Simulation summary

## La₂NbO₄ (P4/mmm)
r2SCAN results
remark: the magnetic order is undecided
maximum local moment m_max: 0.05 Bohr magnetons
net magnetization: 0.02 T
magnitude of the spin polarization at the Fermi level: 5 %
energy advantage of parallel spin alignment over the best alternative arrangement: 2 meV per magnetic atom